Mo(NMe2)4 adsorbed on bare W(110), coverage 0.88 per nm², reacted: split into MoC8H22N4 (on W) and 2 × H (on W), 3 C-H bonds opened and 1 Mo-H bond formed
functional: rev-vdW-DF2
remark: the same calculation in r2SCAN+rVV10 missed its lab check; other products may be lower
adsorption energy of the reacted state relative to the gas-phase molecule (negative if exothermic): -6.16 eV